DFT results

[DFT (LDA)] Mg8SiSn3 [Pm-3m], (111) face, 11.5-Å-thick slab: VBM depth below vacuum = 3.5 eV
[DFT (r2SCAN)] CaPtP [P2_13], (001) face, 9.3-Å-thick slab: ⟨dNN⟩ = 2.480 Å, slab thickness between the outermost nuclei = 8.672 Å, shortest interatomic contact = 2.240 Å
[DFT (r2SCAN)] Ta3ZnC2 [P6_3/mmc], N atom occupying a C lattice site (N_C), sublattice concentration 1/16: energy of substitution = -0.6 eV
[WC] ScZn2Ga2 [I4/mmm], (100) face, 5.9-Å-thick slab: work function = 4.3 eV
[DFT-PBEsol] Sr2Pt8Sb5P7 [P1]: formation enthalpy = -0.7 eV/atom
[hybrid DFT (HSE06)] SrPbSe2 [P4/mmm], (110) face, 18.4-Å-thick slab: electron affinity = 2.8 eV
[DFT (r2SCAN)] orthorhombic calcium metagermanate perovskite, (001) face, 5.3-Å-thick slab (remark: doubtful: it includes the strain energy of another functional's geometry): surface energy per unit area = 1.1 J/m²
[PET-OMat-S (machine-learned potential)] Ca3Mg2In3 [Immm]: formation enthalpy = -0.3 eV/atom
[DFT (r2SCAN)] PtCu6Zn [P4/mmm], neutral vacancy on the Pt sublattice (V_Pt), 32-site supercell: mean outward displacement of first-shell atoms from the defect site = -0.054 Å, displacement d_max of the most displaced host atom = 0.056 Å
[DFT (r2SCAN)] Mg2Y3Sc [P4/mmm], neutral Y vacancy (next to 8 Mg and 6 Y), 54-atom cell (remark: doubtful: the result may have an error that comes from the set-up or the analysis): mean outward displacement of first-shell atoms from the defect site = -0.056 Å
[HSE03] Cd5SeTe4 [I-4m2], (100) face, 4.5-Å-thick slab: VBM depth below vacuum = 5.8 eV
[PBEsol+DMFT] LiSc2RuO6 [P2_1/c], neutral Li-on-Ru antisite defect (Li_Ru), 40-site supercell (remark: not the ground state): maximum long-time d-shell magnetic moment in the paramagnetic phase = 1.544 μ_B, largest instantaneous d-shell magnetic moment = 2.145 μ_B
[DFT-PBEsol] Ba3LaO4 [C2/m], (010) surface, 5.7 Å film: surface energy per unit area = 0.9 J/m²
[hybrid DFT (HSE06)] MgCoF4 [Cmmm], O atom occupying a F lattice site (O_F) (next to 1 Co and 2 Mg), biaxial ε∥ = +1% on (001) ≡ {001}_tet, 6.25% O: calculated highest occupied to lowest unoccupied eigenvalue gap = 2.522 eV, total magnetic moment per cell = 13 μ_B
[hybrid DFT (HSE06)] Mg2AuAg [Fm-3m], (110) face, 18.5-Å-thick slab: calculated bandgap = 0.0 eV
[DFT-PBEsol] Mo3N2 [R-3m], O substituting for N, 1 in 14: energy of substitution = -0.8 eV
[SOGGA] YMn2PN [Cmcm], (100) face, 5.4-Å-thick slab (remark: doubtful: the cells may be in different spin or electronic states, so their differences needn't come from the stated change): net magnetic moment μ = 0.8 μB per atom
[DFT (LDA)] Sn2Si4C3Ge3 [Pm], neutral Si-on-Sn antisite (next to 1 C), 24-atom cell, from the pure elements (remark: doubtful: it includes the strain energy of another functional's geometry): defect formation enthalpy ΔHf = -0.6 eV
[WC] CoAgCu4 [P4mm], (110) face, 3.7-Å-thick slab: N(E) within ~0.2 eV of EF = 0.554 states/eV per atom, highest spin magnetic moment among all atomic sites = 1.881 μ_B
[DFT (r2SCAN)] Hf3ZrP3O [Imma] (remark: doubtful: the cell and its end members may not have kept one structure): energy of mixing ΔE_mix (reference states: Zr4P3O and Hf4P3O, both in space group Cmmm) = -4.803 meV/atom
[TM] CaMn2Bi2 [P-3m1], Ag atom occupying a Mn lattice site (Ag_Mn), sublattice concentration 1/12 (remark: doubtful: the moment doesn't fit the electron count, so bands are partly filled on this k-mesh): total magnetic moment per cell = 4.967 μ_B, highest spin magnetic moment among all atomic sites = 4.118 μ_B
[DFT-PBEsol] Ca6NiAs2 [P-62m]: lowest ω_opt(Γ) (< 0 if imaginary) = 81.03 cm-1
[HSE12] BaPt4In6 [I-42m], (001) face, 10.0-Å-thick slab (remark: doubtful): N(E) within ~0.2 eV of EF = 0.556 states/eV per atom
[DFT-PBEsol] CoCuAl [P3m1], neutral Cu vacancy, 27-atom cell: N(E) within ~0.4 eV of EF = 0.852 states/eV per atom, near-EF spin polarization = -39.66 %, total magnetic moment per cell = 9.082 μ_B, highest spin magnetic moment among all atomic sites = 1.072 μ_B
[OFR2] Sr2ZrTiO6 [C2/m], neutral Ti-on-Zr antisite defect (Ti_Zr), 40-atom cell, chemical potentials of the pure elements (remark: doubtful: it includes the strain energy of another functional's geometry): defect formation enthalpy ΔHf = 0.8 eV
[SevenNet-l3i5 (machine-learned potential)] Ba2IrAgC [P4/mmm], neutral vacancy on the Ba sublattice (V_Ba), 30-atom cell, chemical potentials of the pure elements (remark: doubtful): defect formation enthalpy ΔHf = 1.7 eV
[TM] ScAu3 [Pmmn], (001) face, 5.0-Å-thick slab: surface energy per unit area = 1.3 J/m²
[PET-MAD-S 1.6 (machine-learned potential)] Ru5Ir4 [I4/mmm]: average volume per atom = 14 Å^3/atom
[DFT-PBEsol] Ti3In [I4/mmm], (100) face, 6.0-Å-thick slab: surface energy per unit area = 1.9 J/m²
[vdW-DF2] Cd6ZnSTe6 [P1], Al atom occupying a Cd lattice site (Al_Cd) (site 3 of 6), sublattice concentration 1/12 (remark: doubtful: it includes the strain energy of another functional's geometry): energy of substitution = 0.1 eV
[SCAN+rVV10] Ni3Au2CuSn6 [P-31m]: calculated bandgap = 0.0 eV
[vdW-DF-C09] HfVTa4Si4 [P4/m] (remark: doubtful: it includes the strain energy of another functional's geometry): formation enthalpy = -0.6 eV/atom